tetragonal TaAs (space group No. 109), free-standing 0.59 nm thick (001) film, 4 atomic layers, unlike faces with the top one Ta-terminated, with 8.4 F atoms/nm² adsorbed in an ordered layer on the top face, 300 K, current along the more conductive in-plane <100> axis by r2SCAN (remark: not checked against measurements; for the clean film: magnetic here, unlike the bulk, perhaps spuriously) => G$_{bal}$/G$_{bal}$,clean along the same crystal direction 1.01
tetragonal CuAl$_2$ (space group No. 140), free-standing 1.12 nm thick (101) film, 18 atomic layers, both faces Al-terminated and cut 0.34 Å above the next Cu layer, with 4.3 Cl atoms/nm² adsorbed in an ordered layer on the top face, 300 K, current along [010] by r2SCAN (remark: not checked against measurements; for the clean film: partly reconstructed from the ideal cut) => G$_{bal}$/G$_{bal}$,clean along the same crystal direction 0.776
tetragonal TaP (space group No. 109), free-standing 1.14 nm thick (001) film, 8 atomic layers, unlike faces with the top one Ta-terminated, with 9 Cl atoms/nm² adsorbed in an ordered layer on the top face, 300 K, current along the less conductive in-plane <100> axis by r2SCAN (remark: not checked against measurements; for the clean film: magnetic here, unlike the bulk, perhaps spuriously; for the clean film: functionals differ widely on its moments) => G$_{bal}$/G$_{bal}$,clean along the same crystal direction 0.841
Co (space group P63/mmc), free-standing 1.19 nm thick (0001) film, 6 atomic layers, with 9.6 Cl atoms/nm² adsorbed in an ordered layer on the top face, 300 K, current along [1-100] by PBEsol (remark: not checked against measurements; the adsorbed atoms are so close that they probably repel and overlap; for the clean film: a lower magnetic state may have been missed) => G$_{bal}$/G$_{bal}$,clean along the same crystal direction 0.917
hexagonal MoP (space group No. 187), free-standing 1.13 nm thick (11-20) film, 7 atomic layers, with 5.6 N atoms/nm² adsorbed in an ordered layer on the top face, 300 K, current along [0001] by RPBE on rescaled r²SCAN geometries (remark: not checked against measurements; functionals differ widely on its moments; for the clean film: very sensitive to the Fermi level) => G$_{bal}$/G$_{bal}$,clean along the same crystal direction 1.11
cubic Al$_3$Sc (space group No. 221), free-standing 0.71 nm thick (111) film, 3 atomic layers, with 3.5 N atoms/nm² adsorbed in an ordered layer on the top face, 300 K, current along [10-1] by r2SCAN (remark: not checked against measurements; for the clean film: very sensitive to the Fermi level) => G$_{bal}$/G$_{bal}$,clean along the same crystal direction 1.52